Calculated properties

With r²SCAN+U+rVV10, we obtain for triclinic Mg$_{3}$ZnCr$_{8}$F$_{48}$ in P-1, #2 a density of 3.45 g/cm3 and a ΔE vs. competing phases of 0 meV/atom.
With HSE06 with spin-orbit coupling where it matters, averaged at 300 K, over all directions, we obtain for CuCd2GaTe4 in I-42m an avg. m$_{h}$* at the HSE06 level of 0.48 m_e.
Calculations on monoclinic LiTi$_{2}$O$_{4}$ in C2/m, #12 with r2SCAN yield a net magnetic moment μ of 0.00 Bohr magnetons per atom.
Calculations on a H interstitial defect in tetragonal La$_{2}$AgIn$_{8}$ in P4/mmm, #123 with revTPSS yield a H-induced change in net cell magnetic moment (one atom added) of 0.00 μ_B.
With r2SCAN, we obtain for the (211) surface of spinel MgRh2O4 in Fd-3m a surface energy of 2.02 J m-2.
Calculations on La2SiP in Cmcm with HSE06 yield a formation enthalpy of -1.31 eV per atom.
With r²SCAN+rVV10, we obtain for tetragonal SrSm$_{2}$Se$_{4}$ in I-42d, #122 a formation enthalpy of -2.25 eV per atom.
With the study of adsorption in HSE06 (starting from r²SCAN's structures), we obtain for a (100) slab of orthorhombic RhPdSn in Pnma, #62 a HSE06 adsorption energy of CO of -1.771 eV.
Calculations on Ge3TeSe2 in P-3m1 with r²SCAN+rVV10 yield a G-modulus of 20 GPa and a Young's modulus of elasticity of 50 GPa.
Calculations on Ca2BiMnO6 in P21/c with r2SCAN yield a mean atomic volume of 12.2 Å^3/atom.
With r²SCAN+rVV10, we obtain for ZnBeO2 in Pna21 a formation enthalpy of -2.32 eV per atom.
Calculations on tetragonal Ta$_{4}$WMn in P4/mmm, #123 with r2SCAN yield a mean atomic volume of 16.4 Å^3/atom.